{"compound": "Sr3CoPtO6", "space_group": "#15", "system": "neutral cobalt vacancy, Co-rich limit", "method": "r2SCAN+U", "formation energy [eV]": 3.14}